formula	case	theory	remark	result
the reaction CHC(O)CCHCO* → CHCC(CH)O* + CO* on Ir(100)	-	optB88-vdW//rev-vdW-DF2	not checked against measurements	reaction energy (each species adsorbed separately) -0.91 eV
amorphous Ta3N5	reaction Ta-N + CH3OH → Ta-OCH3 + H-N of one molecule with one Ta-N bond, at one 2.11 Å bond picked for a low transition state, with the attacked Ta bonded to 6 N, and the leaving N to 4 Ta at angles of 95°, 119° and 148° to the bond	r²SCAN on r²SCAN+rVV10 geometries	the same calculation in r2SCAN+rVV10 missed its lab check on reaction energies; a learned potential made the glass; other bonds change too; the search is unsure in glasses with a metal; the attacked bond doesn't fully break	reaction energy (from the free gas and the empty glass, negative if favourable) 0.92 eV
reaction Zr(C2H5)Cp2Cl* → ZrCp2Cl* + C2H5* on Al-terminated D023-ZrAl3(110)	-	rev-vdW-DF2	this method puts whole depositions too far uphill	reaction energy (each species adsorbed separately) -0.71 eV
hydrogenated amorphous silicon carbonitride (a-SiCN:H, 21 at.% H, Si46N32C26H28 cell)	reaction Si-H + H2 → Si-H + H2 of one molecule with one Si-H bond, at one 1.49 Å bond picked as typical, with the attacked Si bonded to 1 H, 1 N and 2 C, and the leaving H to 1 Si	PBE0-D3(BJ) on r²SCAN+rVV10 geometries	the same calculation in r2SCAN+rVV10 missed its lab check on reaction energies; the glass is a bond-switching model; this glass's gap and easiest reactions may be those of defects; an exchange, so it measures only a rearrangement of the glass	reaction energy (from the free gas and the empty glass, with the by-product removed to the gas, negative if favourable) 0.00 eV